According to rev-vdW-DF2, an ordered monolayer of the carboxylic acid C7HF5O2 (R-COOH → RCOO* + ½ H2, R = pentafluorophenyl) on pristine NiAl(110) (4.33 × 10¹⁴ molecules/cm², 2 per cell) (remark: not checked against measurements) has a reaction energy per molecule (from the uncoated surface and the gas, negative if favourable) of -1.93 eV, a reaction energy per area (from the uncoated surface and the gas, negative if favourable) of -8.3 eV/nm² and a work function of the uncoated surface of 4.89 eV.
At the r2SCAN+rVV10 level, the removal of one surface atom as TiCl4(g) on tetragonal SrTiO3(001) surface with TiO2 termination, bare to begin with, plus 14.9 adsorbed HCl per nm² (A = 1.21 nm² per surface cell) (remark: not checked against measurements; a rebuilt layer, which a real surface needn't reach; an upper bound) shows a removal energy (at the easiest site found, with any ligands taken from the surface) of 2.57 eV.
At the r2SCAN+rVV10 level, 4H-SiC(000-1) terminated by one H per top-layer C atom, after adsorption of 1.0 HF nm⁻² (A = 0.98 nm² per surface cell) (remark: a rebuilt layer, which a real surface needn't reach; on the hexagonally stacked one of this polytype's two terraces) shows a mean Bader charge before the modification (surface Si bonded to 1 F of the added atoms) of 2.91 e, a mean Bader charge after the modification (surface Si bonded to 1 F of the added atoms) of 3.01 e, a mean length of the intact back bonds to C before the modification (surface Si bonded to 1 F of the added atoms) of 1.873 Å and a mean length of the intact back bonds to C after the modification (surface Si bonded to 1 F of the added atoms) of 1.881 Å.
At the RPBE at r2SCAN's lattice level, the scandium–nitrogen complex (Sc_Al–N_i) in aluminum nitride (charge -3, Cs symmetry, local vibrational mode: the 3rd highest of 3, mostly of atoms other than the defect's N) shows a harmonic wavenumber (72-site cell, one k-point) of 1019 cm-1.
At the harmonic transition-state theory on RPBE//rev-vdW-DF2 level, the elementary step CF2* + * → CF* + F* on Pt(111) shows a log10 of the forward rate constant in s⁻¹ (200 °C) of 4.1, a log10 of the forward rate constant in s⁻¹ (300 °C) of 5.7, a log10 of the forward rate constant in s⁻¹ (400 °C) of 6.8 and a log10 of the backward rate constant in s⁻¹ (300 °C, per site at unit coverages) of 5.3.
At the rev-vdW-DF2 level, the band of the O-H stretch of weakly hydrogen-bonded OH bonded to Si (the 2nd highest in wavenumber of 3 such; one mode per cell) at the reacting site after the step Hf-O-H* + ZrCl4 → Hf-O-ZrCl3* + HCl (earlier: HfCl4 binds at O-H and loses Cl as HCl, then H2O replaces the grafted group's Cl with OH, releasing HCl (three times)) on Q³ α-cristobalite SiO2(101) surface (4.9 SiOH nm⁻²) (A_cell = 1.6 nm²) (remark: the product may have lower forms) shows a mean length of the stretching bonds of 0.979 Å.
According to r2SCAN+rVV10, a substrate-free Hf0.5Zr0.5O2 film 8 cation layers thick, cut parallel to the (112) plane of the tetragonal P42/nmc crystal (indexing cell: 3.6 × 3.6 × 5.2 Å, cation order: alternating Hf/Zr planes, HCl coverage: 1 per 37 Å² cell on each face) (remark: not checked against measurements; it may have no barrier to the lower form; sensitive to the arrangement of H; only metastable) has a spacing between cation layers 1 and 2 (counted from the face with the higher vacuum level) of 1.669 Å, a spacing between cation layers 2 and 3 (counted from the face with the higher vacuum level) of 1.890 Å, a spacing between cation layers 3 and 4 (counted from the face with the higher vacuum level) of 1.812 Å, a spacing between cation layers 4 and 5 (counted from the face with the higher vacuum level) of 1.804 Å, a spacing between cation layers 5 and 6 (counted from the face with the higher vacuum level) of 1.817 Å and a spacing between cation layers 6 and 7 (counted from the face with the higher vacuum level) of 1.852 Å.
At the rev-vdW-DF2 level, N2O* → N2* + O* on acac-precovered Mo(110) (2.3 acac/nm²) (1.75 nm² cell, acac: acetylacetonate) (remark: not checked against measurements; the layer rearranges into a higher form than its reference, and a lower one may exist; an adsorbed state may be short-lived; it may split as it lands; the layer has a lower arrangement that the search missed) shows a reaction energy (each species adsorbed separately) of -2.93 eV.
At the ωB97M-V/C-PCM//B3LYP-D4 level, the reaction of H3PO4 with SiF3–OSiH3 (model compound for SiO2) that cleaves the Si–O linkage in aqueous solution (4 extra explicit H2O, [etchant] = 1 M, associative pathway) (remark: this method missed its lab check) shows a Gibbs energy of the reactant complex relative to the separated reactants (25 °C) of 23.0 kJ/mol, a Gibbs energy of the first transition state relative to the separated reactants (Si-O forms, 25 °C) of 24.9 kJ/mol, a Gibbs energy of the first intermediate relative to the separated reactants (adduct, 25 °C) of 9.1 kJ/mol, a Gibbs energy of the second transition state relative to the separated reactants (Si-O forms, 25 °C) of 46.2 kJ/mol, a Gibbs energy of the second intermediate relative to the separated reactants (adduct, 25 °C) of 16.1 kJ/mol and a Gibbs energy of the third intermediate relative to the separated reactants (adduct, 25 °C) of 27.9 kJ/mol.
At the r2SCAN+rVV10 level, Si(111) (top Si atoms each bonded to one OH) after replacing 0.9 OH/nm² with F (A = 1.15 nm² per surface cell) (remark: this method missed its lab check on level shifts) shows a highest occupied level of the slab's upper half (relative to vacuum) of -4.57 eV and a lowest unoccupied level of the slab's upper half (relative to vacuum) of -3.46 eV.
According to r2SCAN+rVV10, a Cl atom (bonded to 3 W of the surface) of the adsorbed product of the step AlCl3 → AlCl2* + Cl* on adsorbate-free W(110) (adsorbate coverage of 0.88 per nm²) (remark: the product may have lower forms) has a shortest bond length Cl-W (to the surface) of 2.47 Å, a longest bond length Cl-W (to the surface) of 2.58 Å and a height above the adsorbate-free surface's top heavy atom of 1.9 Å.
At the ωB97X-D3(BJ) level, the reaction of MoI4 with HCl to form MoClI3 and HI in the gas phase shows a Mo-Cl distance (new bond in the first product) of 2.22 Å, a Mo-Cl Mayer bond order (new bond in the first product) of 1.13, a Hirshfeld charge on the Mo in the first product of 0.41 e, a H-I distance (new bond in the second product) of 1.61 Å and a H-I Mayer bond order (new bond in the second product) of 0.99.
According to rev-vdW-DF2, H in place of one Co atom 3.8 Å below the Co/Si-terminated CoSi2(110) surface (H sits at the side of the vacancy, whose formation is included) has a height of H above the clean surface's top atoms of -2.78 Å, a displacement of H from the lattice site of 1.02 Å, a distance from H to the nearest Si of 1.72 Å, a Bader charge of H of -0.67 e and a largest displacement of a host atom of 0.19 Å.
At the LDA on r2SCAN+rVV10 geometries level, a free-standing (100) film of 8 cation layers cut from rock salt (Fm-3m) GaN (2×2 cell, with 2 H2O taken up on each face per 36 Å² cell) (remark: not checked against measurements) shows an energy of the crystal that it was cut from relative to the bulk wurtzite (P63mc) phase of 872.5 meV per cation.
According to r²SCAN, an In atom (bonded to 6 O; 2.84 Å from the defect) at interstitial H (charge +1; as a hydroxyl; nearest metals In at 2.6 Å, Zn at 2.7 Å, In at 2.8 Å, Zn at 2.9 Å and In at 3.0 Å) in amorphous multicomponent oxide with In, Ga and Zn cations in a mole ratio of 1:2:1 (remark: such values missed their lab check, which had only other elements; a learned potential made the glass) has a quadrupole coupling C_Q of ¹¹⁵In of 94 MHz and a field-gradient asymmetry η of 0.67.
At the r2SCAN on r2SCAN+rVV10 geometries level, a surface O atom (bonded to H and Hf, and to Hf of the adsorbate; 0.1 Å above the adsorbate-free surface's top heavy atom) beside reacted Hf(NEtMe)4 (turned into C12H33HfN4 (with H from the slab, on O)) on amorphous HfO2 with 6.7 OH per nm² (coverage 0.42 per nm²) (remark: one small patch, and a learned potential made the glass; other products may be lower) shows a Bader charge of O (ground state) of -1.30 e and a Bader charge of O (with the core hole, counting its charge) of -0.86 e.
At the GGA-PBEsol level, randomly placed Ag atoms on Ti sites in TiSi2 [Fddd] (11.9 per 100 lattice sites, or 36% of the Ti sites) shows a typical distance from Ag to the nearest Ag of 3.29 Å, a typical distance from Ag to the nearest Ti of 3.09 Å, a typical distance from Ag to the nearest Si of 2.55 Å, a typical distance from Ti to the nearest Ti of 3.22 Å, a typical distance from Ti to the nearest Si of 2.54 Å and a typical distance from Si to the nearest Si of 2.48 Å.
According to PBE0-D3(BJ)/SMD//B3LYP-D4, the aqueous cleavage of the Si-Si bond of Si(NH2)3-SiH3 (a cluster model of silicon-rich nitride) by F⁻ (3 further explicit waters, etchant at 1 mol/L, associative path) (remark: this method missed its lab check) has a Gibbs energy barrier at 25 °C (largest rise from the reactants or any minimum reached first) of 61.3 kJ/mol and a log10 of the Eyring rate per bond in s⁻¹ (25 °C, 1 mol/L of etchant) of 2.0.
According to rev-vdW-DF2, the reaction Si2H6* → 2 SiH3* on Ni-terminated δ-Ni2Si(100) (axes b < a < c) precovered with 5.7 CO per nm² (lateral cell area: 1.05 nm²) (remark: this method missed its lab check on clean surfaces' barriers; the layer rearranges into a higher form than its reference, and a lower one may exist) has a reverse activation barrier from the separately adsorbed products of 1.19 eV, an energy of the transition state relative to the gas-phase reactant of -1.19 eV and an energy of the transition state less that on the clean surface, both relative to the gas of 1.02 eV.
According to r2SCAN+rVV10//rev-vdW-DF2, the NH3* + O* → NH2* + OH* step on the (100) surface of Rh (remark: the same calculation in rev-vdW-DF2 missed its lab check; the barrier may be too low, as DFT didn't follow the whole path) has an activation barrier from the separately adsorbed reactants of 0.55 eV.
According to rev-vdW-DF2 on r2SCAN+rVV10 geometries, the reaction Si-O + H2S → Si-SH + H-O of one molecule with one Si-O bond in BPSG with an atomic ratio B:P:Si = 3:2:14 (modeled as Si28B6P4O75) (search over bonds of this kind, lowest result) (remark: the same calculation in r2SCAN+rVV10 missed its lab check on reaction energies; the glass is a bond-switching model) has a reaction energy (from the free gas and the empty glass, negative if favourable) of 0.15 eV.
At the r²SCAN level, palladium replacing zirconium in rhombohedral ordered PbZr0.5Ti0.5O3 [R3m, No. 160] (remark: this charge state isn't settled) shows a distance from the Pd atom to its nearest neighbour, O (charge +5) of 1.96 Å, a displacement of the Pd atom from the lattice site (charge +5) of 0.18 Å, a distance from the Pd atom to its nearest neighbour, O (charge 0) of 1.97 Å, a displacement of the Pd atom from the lattice site (charge 0) of 0.23 Å, a distance from the Pd atom to its nearest neighbour, O (charge -2) of 2.16 Å and a displacement of the Pd atom from the lattice site (charge -2) of 0.12 Å.
According to RPBE at r2SCAN's lattice, N on O's site next to Ti on Zr's site in monoclinic ZrO2 [P21/c] (charge +3, at a 3-fold site of O, C1 symmetry, local vibrational mode: the only one) (remark: its lab check passed, but had no case like this) has a harmonic wavenumber of 902 cm-1.
According to r2SCAN (VASP), Si on Au's site at the coherent twin boundary on (111) in cubic gold [Fm-3m, No. 225] (relative to the bulk site) (remark: not checked against measurements) has a site energy (0.0 Å from the fault's middle, in hexagonal stacking) of -0.022 eV, a site energy (2.4 Å from the fault's middle, in cubic stacking) of -0.013 eV and a site energy (4.8 Å from the fault's middle, in cubic stacking) of -0.002 eV.